Simulation summary

BeSiAs₂ (Pna2₁, no. 33) was studied in r2SCAN, where its formation energy from the elements equals -0.28 eV/atom.

NaLa₃GeS₃ (I4₁32, no. 214) was studied in r²SCAN+rVV10, where its formation energy from the elements equals -1.94 eV/atom.

BiInSn2O8 (Immm) was studied in r2SCAN, where its formation energy from the elements equals -1.57 eV/atom.

GeS (Pm) was studied in r²SCAN+rVV10, where its formation energy from the elements equals -0.26 eV/atom. As measured, GeS (orthorhombic, Pnma) has a formation enthalpy of -69 kJ/mol.